First-principles data

At the DFT (PBEsol) level, YNi6Ge6 in P6/mmm shows a mean atomic volume of 13 Å³/atom.

At the r2SCAN meta-GGA level, a Ge_Sn^0 center (site 4 of 7) in triclinic tin germanide (Sn7Ge9) in P1, No. 1 (Sn-rich case, periodic cell with 32 atoms) shows a formation energy E_f of -0.2 eV.

According to HISS, monoclinic zirconium lead oxide (ZrPbO4) in C2/c, No. 15 has a computed widest DOS gap near the Fermi level EF of 4.199 eV and a computed energy of the lowest unoccupied state relative to the highest occupied state of 4.199 eV.

At the HSE06 hybrid DFT level, the (100) surface of tetragonal rubidium sodium tantalum selenide (RbNa2TaSe4) in I-42m, No. 121 (slab thickness = 15.1 Å) shows a γ_surf of 0.2 J m-2.

At the r²SCAN+D3(BJ)-ATM+SOC level, trigonal sodium thorium fluoride (Na2ThF6) in P-31m, No. 162 (remark: doubtful) shows a reciprocal of the direction-averaged inverse hole effective mass of 8.441 m0.

At the PET-MAD-S 1.6 (machine-learned potential) level, the (100) surface of triclinic gold bismuth sulfide (Au5BiS4) in P-1, No. 2 (slab thickness = 8.1 Å) shows a γ_surf of 0.2 J m-2.

At the r²SCAN+D3(BJ) level, a neutral W vacancy (site 1 of 2) in NbW2MoS8 in Pmm2 (24-atom cell) shows an average outward displacement of the defect's nearest neighbors of 0.041 Å and a maximum host-atom displacement Δr_max of 0.116 Å.

According to r2SCAN meta-GGA, a V_Cd^0 center (site 3 of 3) in monoclinic Cd3Ga2GeO8 in Cm, No. 8 (simulation box of 28 atoms) has an average outward displacement of the defect's nearest neighbors of 0.082 Å and a maximum host-atom displacement Δr_max of 0.270 Å.

According to PET-MAD-S 1.6+D3(BJ) (machine-learned potential), triclinic CsHg2TlTeSe3 in P1, No. 1 has an enthalpy of formation of -0.5 eV/atom.

At the r2SCAN meta-GGA level, BaMg in Pmma shows a bulk modulus of 17 GPa.

At the r2SCAN meta-GGA level, the (110) tetragonal intermetallic RhPdZnAl surface in P4mm, No. 99 (slab thickness = 8.5 Å) shows a density of states N(E) averaged over approximately EF ± 0.2 eV of 0.333 states/eV per atom.

According to r²SCAN+rVV10+SOC, monoclinic Ga4AlP4Sb in Cm, No. 8 (remark: doubtful) has a reciprocal of the direction-averaged inverse hole effective mass of 0.299 m0.

According to HSE06 hybrid DFT, the (100) tetragonal Be2Zn3SSe4 surface in I-4m2, No. 119 (slab thickness = 7.6 Å) has a computed VBM–CBM gap of 3.2 eV.

According to WC, Fe substituting for Co in Co2CuSi2 in P4/mbm (1 in 12) has a density of states N(E) averaged over approximately EF ± 0.4 eV of 0.353 states/eV per atom.

According to MS0, a (001) film of intermetallic Au2Cu3 (≈15-Å-thick layer) has a computed VBM–CBM gap of 0.0 eV.

According to DFT (PBEsol), monoclinic calcium scandium aluminum selenide (Ca2Sc2AlSe6) in C2/m, No. 12 has a mean atomic volume of 23 Å³/atom.